Computed values

Cl impurity at the fcc Cu Σ9 (221)[11̄0] symmetric tilt GB, occupying Cu lattice sites, 5.21 solutes per nm² by LAK + Landauer transport (remark: the same calculation in r2SCAN missed its lab check on pure metals' clean boundaries; the solute changed the boundary's structure) => excess specific resistance relative to the clean boundary 0.742 fΩ m², RA 0.995 fΩ m², electron reflection coefficient R (mean) 53.1 %, Landauer conductance per unit area 0.5337 ×10¹⁵ S/m²
native oxide of molybdenum, modeled as amorphous MoO₃ with 4.1 OH per nm², Hf(NO3)4 adsorbed, surface cell area 1.46 nm² by transition-state theory on optB88-vdW//r2SCAN+rVV10 (remark: not checked against measurements; one patch of a glass that a learned potential made) => activation energy of non-dissociative desorption at 250 °C (Arrhenius) 1.26 eV, log10 of the first-order rate constant for molecular desorption in s⁻¹ at 150 °C 4.7, log10 of the first-order rate constant for molecular desorption in s⁻¹ at 250 °C 7.5, log10 of the first-order rate constant for molecular desorption in s⁻¹ at 350 °C 9.5, log10 of the first-order rate constant for molecular desorption in s⁻¹ at 450 °C 10.9
W in Im3̄m, chromium on the tungsten sublattice at the γus configuration for (112) slip by 1/2[111̄] by DFT-r2SCAN => QTAIM charge of Cr in the site adjacent to the fault plane 0.26 e, nearest-neighbour distance of Cr at the site closest to the fault plane 2.571 Å, Q_Bader(Cr), far from the fault 0.39 e, Cr nearest-neighbour distance far from the fault plane 2.712 Å, relaxation volume at a bulk-like site far from the fault plane -3.7 Å³
P42/nmc tetragonal HfO₂, La on 6.25% of cation sites, compensating O vacancies on 1.56% of O sites, coherent with the (111) plane of the polar phase at +2% biaxial strain, in its own most stable orientation, one SQS supercell (Hf₃₀La₂O₆₃) by r2SCAN+rVV10 (remark: the tetragonal cell is distorted, and is tetragonal only on average) => V per cation 34.30 Å³, mean in-plane stress (tensile positive) 3.1 GPa
Ir in Fm3̄m, under uniaxial tension along [221], all other stress components relaxed by DFT-r2SCAN (remark: past the first instability in r2SCAN) => separation of the neighboring iridium atoms pulled apart most under tensile loading to 7.5% strain 2.912 Å, separation of the neighboring iridium atoms pulled apart most under tensile loading to 8.8% strain 2.949 Å, separation of the neighboring iridium atoms pulled apart most under tensile loading to 10% strain 2.987 Å, separation of the neighboring iridium atoms pulled apart most under tensile loading to 11.2% strain 3.027 Å, separation of the neighboring iridium atoms pulled apart most under tensile loading to 12.5% strain 3.072 Å
bare TiN(100) slab, reaction RuO4 → RuO3* + O* at a full inhibitor layer of N,N-dimethylaniline (bound by PhNMe2 → C8H10N* + ½ H2; 2.2 per nm²), less one molecule per cell,, A = 1.78 nm², P = 10 Pa by transition-state theory on rev-vdW-DF2//r2SCAN+rVV10 (remark: not checked against measurements; from a constrained structure, not a true saddle; its electronic state is in doubt; other bonds change too; with estimated vibrations) => log10 of the net rate per site in s⁻¹ at 150 °C, ignoring competing reactions 4.3, log10 of the net rate per site in s⁻¹ at 250 °C, ignoring competing reactions 4.3, log10 of the net rate per site in s⁻¹ at 350 °C, ignoring competing reactions 4.2
bilayer of MoSSe (S-Mo-Se from the bottom) on WSe2 midway between AbA BcB and AbA CaC stacking, registry given bottom first, anions in caps, strained to a shared lattice constant a by HSE06-D3(BJ) on r2SCAN+rVV10 geometries (remark: not checked against measurements) => potential step ΔV (upper minus lower vacuum) 696.4 mV
amorphous phase of InGaZnO₄ (270 K/ps quench), O atom (bonded to 1 In and 2 Ga; 3.08 Å from the defect) at an O vacancy (charge 0; the missing O was bonded to 1 In, 1 Ga and 2 Zn; nearest metals Ga at 1.5 Å, In at 1.9 Å, Zn at 2.2 Å, Zn at 2.5 Å and In at 3.5 Å) by LAK on r2SCAN geometries (remark: such values missed their lab check; a learned potential made the glass) => oxygen-17 quadrupolar coupling C_Q 4.48 MHz
SiBrI₃ on Si-terminated Mo₃Si(110) by detailed balance with unit sticking on optB88-vdW//rev-vdW-DF2 (remark: the same calculation in rev-vdW-DF2 missed its lab check on binding energies) => log10 of the desorption rate constant in s⁻¹ at 200 °C -8.2, log10 of the desorption rate constant in s⁻¹ at 300 °C -3.8, log10 of the desorption rate constant in s⁻¹ at 400 °C -0.7
gaseous RuHF, name: fluorohydridoruthenium by ωB97M-V//ωB97X-D3(BJ) (remark: a ground state's spin is unsure) => ground-state 2S + 1 value 5
dimer-reconstructed Si(100)-(2×1) surface, each dimer atom capped by one H, after uptake of 2.5 HCl nm⁻², reaction HCl(g) → HCl(surface, split or whole), 1.18 nm² supercell by r2SCAN+rVV10 (remark: this method missed its lab check on metals; a rebuilt layer, which a real surface needn't reach) => mean ΔE_rxn from zero up to this coverage -1.00 eV, interval-averaged reaction energy (coverage from 1.7/nm² to the current coverage) -0.85 eV
gaseous O2CH, name: the neutral radical of the formato ligand by ωB97M-V//ωB97X-D3(BJ) => negative-ion energy change on relaxing from the neutral's geometry -0.35 eV